Computed values

crystal, space group, theory, calculated Eg [eV]
V3BeN, Cmcm, r2SCAN, 0.0
monoclinic Mn3 N5 P1 V1, P21, r2SCAN, 0.6
hexagonal As4 K4 Sn1 Sr2, P63cm, HSE06, 1.2
orthorhombic Au1 Li1 Na2 O2, Ibam, HSE06+D3, 2.0